Calculated properties

When cubic protactinium dioxide [Fm-3m, cubic] is calculated with DFT-r2SCAN, the formation energy is -3.83 eV per atom.
We ran r²SCAN+rVV10 on orthorhombic RbI2Br [Pnma, orthorhombic] and found that its net magnetic moment is 0.00 μB per atom.
We ran r²SCAN+rVV10 on NaAu2P [I41/amd] and found that its formation energy is -0.33 eV per atom.
When rhombohedral Ca3GeTe4 [R3m, rhombohedral] is calculated with r²SCAN+rVV10, the net magnetic moment is 0.00 μB per atom.